Simulation summary

bare Cu(111), ordered monolayer of the phosphonic acid C4H11O3P (R-PO(OH)2 → RPO3H* + ½ H2, R = butyl) by rev-vdW-DF2 (remark: not checked against measurements; a small difference, which magnifies errors) -> reaction energy per added molecule (on going from 3.64 to 4.55 per nm², negative if favourable) -1.9 eV, reaction energy per added molecule (on going from 4.55 to 5.21 per nm², negative if favourable) -1.0 eV